According to optB86b-vdW on r2SCAN geometries, Si migration by the vacancy mechanism in W2C (P-31m) (on W's site, paired with a vacancy of W) (remark: not checked against measurements) has a solute-vacancy binding energy (positive if they attract) of 0.97 eV.
According to r2SCAN+rVV10//rev-vdW-DF2, CO-covered Si-terminated C54-TiSi2(111) (simulation cell of 1.36 nm² in the surface plane) (remark: not checked against measurements) has a mean adsorption energy per adsorbate (negative if bound) (0.7 per nm²) of -1.37 eV, a mean adsorption energy per adsorbate (negative if bound) (2.2 per nm²) of -1.33 eV, a mean adsorption energy per adsorbate (negative if bound) (4.4 per nm²) of -1.23 eV and a mean adsorption energy per adsorbate (negative if bound) (6.6 per nm²) of -0.99 eV.
At the harmonic transition-state theory on optB88-vdW//rev-vdW-DF2 level, the reaction CHNC(CH3)NC* → CH3C(N)NC* + CH* on Ir(111) (remark: the same calculation in rev-vdW-DF2 missed its lab check on barriers) shows a log10 of the forward rate constant in s⁻¹ (200 °C) of -1.8, a log10 of the forward rate constant in s⁻¹ (300 °C) of 0.9, a log10 of the forward rate constant in s⁻¹ (400 °C) of 2.8 and a log10 of the backward rate constant in s⁻¹ (300 °C, per site at unit coverages) of 1.1.
According to PBE0-D3(BJ)/SMD//B3LYP-D4, the Si(OSiH3)(OH)2-OSiH3 + 2 HF reaction (aqueous, Si-O cleavage, SiO2 cluster model) (3 extra explicit H2O, [preassociated etchant] = 1 M, associative mechanism) (remark: this method missed its lab check) has a Gibbs energy of the reactant complex relative to the separated reactants (25 °C) of 25.3 kJ/mol, a Gibbs energy of the first transition state relative to the separated reactants (Si-F forms and H transfer, 25 °C) of 65.6 kJ/mol, a Gibbs energy of the first intermediate relative to the separated reactants (adduct, 25 °C) of 44.7 kJ/mol, a Gibbs energy of the second intermediate relative to the separated reactants (adduct, 25 °C) of 45.4 kJ/mol, a Gibbs energy of the third transition state relative to the separated reactants (Si-O breaks, 25 °C) of 48.8 kJ/mol and a Gibbs energy of the product complex relative to the separated reactants (25 °C) of 15.7 kJ/mol.
At the RPBE//rev-vdW-DF2 level, Br adlayer on the Si-terminated Mo5Si3(110) surface (simulation cell of 1.01 nm² in the surface plane) (remark: not checked against measurements) shows a mean formation energy per adsorbate (1.0 per nm², against Br2(g)) of -1.78 eV, a mean formation energy per adsorbate (2.0 per nm², against Br2(g)) of -1.75 eV, a mean formation energy per adsorbate (3.0 per nm², against Br2(g)) of -1.72 eV, a mean formation energy per adsorbate (5.0 per nm², against Br2(g)) of -1.54 eV, a mean formation energy per adsorbate (6.0 per nm², against Br2(g)) of -1.48 eV and a mean formation energy per adsorbate (7.0 per nm², against Br2(g)) of -1.37 eV.
At the DFT-r2SCAN level, F migration by the interstitial mechanism in RuAl (Pm-3m) (at the highest saddle for diffusion in three dimensions, F next to 3 Al and 2 Ru) shows a vibrational energy ħω of F in the fixed host (lower of two modes across the path) of 39 meV and a vibrational energy ħω of F in the fixed host (higher of two modes across the path) of 60 meV.
According to DFT-r2SCAN, a Zn atom (bonded to 4 O; 3.43 Å from the defect) at interstitial H (charge -1; as H on metal; nearest metals In at 1.8 Å, Ga at 2.4 Å, In at 2.6 Å, In at 3.2 Å and Zn at 3.4 Å) in In-Ga-Zn oxide (amorphous, 2:1:1 metal atomic ratio) (remark: not checked against measurements; a learned potential made the glass; usually not the lowest form at this charge; includes a lasting rearrangement of the glass; without the cell's charged background, about 0.2 eV higher per unit of positive charge; with the core hole its sign may differ) has an initial-state Zn 1s binding-energy shift (relative to its element's mean in the defect-free film) of 0.17 eV and an initial-state Zn 1s binding-energy shift (relative to the same atom without the defect) of 0.12 eV.
According to transition-state theory on r2SCAN+rVV10, the reaction [C4H7O]* + Mo(PhEt)2 → [C4H7O]Mo(PhEt)* + PhEt (Mo(PhEt)2 = bis(ethylbenzene)molybdenum) at a full inhibitor layer of butanal (bound by butanal → C4H7O* + ½ H2; 4.0 per nm²) on clean W(110) (A = 1.48 nm², P = 10 Pa) (remark: not checked against measurements; a structure isn't fully relaxed; from a constrained structure, not a true saddle; with estimated vibrations) has a log10 of the prefactor of the reaction from the adsorbed state in s⁻¹ (250 °C) of 11.6 and a log10 of the rate constant of the reaction from the adsorbed state in s⁻¹ (250 °C) of -6.2.
According to ωB97M-V/SMD//B3LYP-D4 with 12 explicit outer waters, [PtCl(H2O)3]⁺ in aqueous solution (singlet square-planar complex) has a total intrinsic atomic orbital charge on the outer waters of 0.51 e.
According to DD-r2SCAN, Te on Si's site next to a vacancy of Si in diamond cubic Si (Fd-3m) (net spin 1 μB at charge -1 and 0 μB at charge -2) (remark: it has rearranged away from the named sites; such values missed their lab check) has a relaxation energy (charge -1, from the geometry of charge -2) of 0.27 eV and a relaxation energy (charge -2, from the geometry of charge -1) of 0.31 eV.
At the r2SCAN+rVV10 level, TaCl5/hydroxylated bixbyite Y2O3(111), bridging OH density 3.1 nm⁻² (molecular adsorption, coverage 0.52 nm⁻²) (remark: at best metastable, as a reacted form is lower in r2SCAN+rVV10; a bond of the surface opens) shows a deformation energy of the surface of 2.02 eV, a deformation energy of the adsorbate of 1.46 eV, an interaction energy of the deformed adsorbate and surface of -7.64 eV, a nonlocal dispersion term of the adsorption energy of -0.55 eV, a zero-point energy change on adsorption of 0.01 eV and a highest harmonic wavenumber of the adsorbate of 365 cm-1.
At the PBE0-D3(BJ)//ωB97X-D3(BJ) level, gaseous WS2 (name: tungsten disulfide) (remark: not checked against measurements) shows an anion vertical detachment energy of 3.00 eV.
According to r2SCAN+rVV10//rev-vdW-DF2, conversion of surface-bound cyclo[C(CH2)CHCHCHCH] to cyclo[C(CH2)CCHCHCH] by O adatoms, with OH* as co-product, on Pt(111) (remark: the same calculation in rev-vdW-DF2 missed its lab check) has an activation barrier from the separately adsorbed reactants of 1.66 eV.
According to optB88-vdW//rev-vdW-DF2, the reaction Al(N(CH3)2)3I* → Al(N(CH3)2)2I* + N(CH3)2* on Al-terminated Al3Ta(110) (remark: this method puts whole depositions too far uphill) has a reaction energy (each species adsorbed separately) of -1.06 eV.
At the transition-state theory on optB88-vdW//r2SCAN+rVV10 level, the reaction O-H* + HfCl4 → O-HfCl3* + HCl at a full inhibitor layer of aniline (bound by aniline + OH* → C6H6N* + H2O; 4.3 per nm²), less one molecule per cell, on a-InGaZnO4 (6.9 OH/nm²) (A = 1.16 nm², P = 10 Pa) (remark: not checked against measurements; from a constrained structure, not a true saddle; one patch of a glass that a learned potential made; the slab has a lower form; with estimated vibrations) shows a log10 of the net rate per site in s⁻¹, ignoring competing reactions (150 °C) of 2.1, a log10 of the net rate per site in s⁻¹, ignoring competing reactions (250 °C) of 2.0 and a log10 of the net rate per site in s⁻¹, ignoring competing reactions (350 °C) of 1.4.
At the HSE06 on r2SCAN geometries level, an In atom (bonded to 6 O at 2.08 to 2.25 Å) in In-Ga-Zn oxide (amorphous, 2:1:2 metal atomic ratio) (defect-free quenched configuration #2) (remark: such values missed their lab check, which had only other elements; a learned potential made the glass; the sign means little, as η is near 1) shows a quadrupole coupling C_Q of ¹¹⁵In of 186 MHz.